## NaNbN2 in R-3m
r2SCANh results
formation energy: -1.0 eV per atom